Simulation summary

Formula  Case  Theory  Remark  Result
amorphous In-Ga-Zn-O (In:Ga:Zn = 3:1:1)  O atom (neighbours Ga at 1.88 Å (which has 4 O), Ga at 2.09 Å (5 O), In at 2.15 Å (5 O)), quenched structure 6, no defects, broadening of 1 eV, energy axis shifted so the ZnO peak matches experiment  r2SCAN with half a core hole  such values missed their lab check; a learned potential made the glass  onset energy of the oxygen K-edge NEXAFS spectrum at the 0.25 Mb level 531.57 eV; center of gravity of the O K-edge absorption from 528 to 548 eV 538.61 eV; position of the 1st of 3 absorption peaks at the O K edge 534.1 eV; absorption peak position E_peak at the O K edge (peak 2 of 3) 538.7 eV; oxygen K-edge NEXAFS peak position (3rd peak out of 3) 546.0 eV
reaction Ru(tmm)(CO)3* → Ru(tmm)(CO)2* + CO* on Al-terminated RuAl(100) precovered with 1.9 tmm per nm²  1.61 nm² cell, tmm: trimethylenemethane  RPBE//rev-vdW-DF2  the reactant is unbound in this method, so this means little  activation barrier relative to the adsorbed reactant 0.26 eV
α-cristobalite SiO2(101) terminated by 4.9 non-geminal single silanol groups per nm²  reaction O-SiH2Me* + O3 → O-SiHMe(OOOH)* (oxidant's insertion; following O-H* + SiH3Me → O-SiH2Me* + H2; the grafted Si is bonded to one O of the surface), surface cell area 1.63 nm²  RPBE//r2SCAN+rVV10  not checked against measurements  energy of adsorption before reaction, with negative values for bound states 0.07 eV; reaction energy ΔE, separated reactants → product -2.74 eV; energy of reaction from isolated reactants to product, at the best site identified -3.01 eV
substitutional Nb at the Al site of the Σ5 (310)[001] symmetric tilt grain boundary in CsCl-type RhAl  one solute per 0.84 nm² of boundary area  DFT-r2SCAN  not checked against measurements  lowest segregation energy, referenced to a substitutional site in bulk RhAl (negative values favour segregation) -1.13 eV
C-type scandia  Re_Sc center, at the 8a Wyckoff position with 6 O nearest neighbours, average distance 2.12 Å  DD-RSH-CAM  spin-orbit coupling matters here, and is left out; less sure for a partly filled d or f shell; the host's gap may be too wide  trap level E_t − E_v (4+/3+) 1.62 eV; trap depth E_c − E_t (4+/3+) 5.66 eV; trap level E_t − E_v (3+/2+) 2.19 eV; trap depth E_c − E_t (3+/2+) 5.09 eV; trap level E_t − E_v (2+/1+) 2.77 eV; trap depth E_c − E_t (2+/1+) 4.51 eV
amorphous In-Ga-Zn oxide (In:Ga:Zn = 2:3:1)  O atom (neighbours Ga at 1.83 Å (which has 4 O), Zn at 1.92 Å (4 O), In at 2.09 Å (6 O)), defect-free, quenched sample 7  HSE06 ΔSCF on r2SCAN geometries  not checked against measurements; a learned potential made the glass  O 1s binding energy relative to the average for oxygen in the defect-free film -0.09 eV
orthorhombic Hf0.5Zr0.5O2(100)/amorphous SiO2 stack  Zr atom (bonded to 1 H at 2.00 Å and 6 O at 2.06 to 2.20 Å; bonded to the added H; 1.6 Å into the orthorhombic Hf0.5Zr0.5O2 from the interface) at an O vacancy with added 2 H (charge +2; at the interface) in a stack  HSE06 ΔSCF  atoms' shifts narrowly missed their lab check; one small model of the interface; the alloy is an ordered stand-in  Zr 3d core-level shift relative to the same atom in the defect-free structure 0.80 eV
bare Rh(111)  ordered monolayer of the carboxylic acid C13H10O2 (R-COOH → RCOO* + ½ H2, R = biphenyl-4-yl)  BEEF-vdW on rev-vdW-DF2 geometries  not checked against measurements; a small difference, which magnifies errors  incremental reaction energy per added molecule (3.22 → 4.02 nm⁻², negative if exothermic) -1.6 eV; incremental reaction energy per added molecule (4.02 → 4.60 nm⁻², negative if exothermic) 0.0 eV